Computed values

Task: estimate the the study of doping limits (r²SCAN, against HSE06's band edges) result for NaBi$_3$O$_4$Br$_2$ (Amm2, orthorhombic).
Answer: n-type dopability limit below the conduction-band minimum (CBM) 0.21 eV and p-type Fermi level limit above E$_v$ 1.47 eV

Task: estimate the PET-MAD result for TiGeSb (P4/nmm, tetragonal) (temperature: 1600).
Answer: thermal expansion anisotropy (α$_{max}$ − α$_{min}$ along the cell axes) from 300 K to 1600 K in MD with a universal potential 11.3 ×10⁻⁶ K⁻¹

Task: estimate the r²SCAN result for Nb$_3$N (Pnma, orthorhombic).
Answer: calculated density 8.04 g/cm^3, decomposition energy (negative if stable) 76 meV per atom, atomisation energy per atom 6.73 eV atom⁻¹ and N(E$_F$) 0.30 per eV per atom

Task: estimate the r²SCAN result for KSr$_2$ScSi$_2$O$_8$ (P$\bar{3}$m1, trigonal).
Answer: bulk modulus B 101 GPa

Q: What does r²SCAN give for the La$_{12}$Y$_{11}$InO$_{24}$(O$_2$)$_{12}$ (11$\bar{1}$) surface (Cm, monoclinic)?
A: The surface energy is 0.9 J m-2.

Task: estimate the HSE06 result for NbMo2O6 (P42/mnm).
Answer: computed direct band gap 1.01 eV

Task: estimate the r²SCAN+rVV10 result for the MgCd$_4$S$_5$ (100) surface (I$\bar{4}$m2, tetragonal).
Answer: surface energy 0.6 J m-2

Task: estimate the r²SCAN result for the Zn$_{15}$SnGe$_{16}$O$_{48}$ (0001) surface (R3, rhombohedral).
Answer: surface energy 0.3 J m-2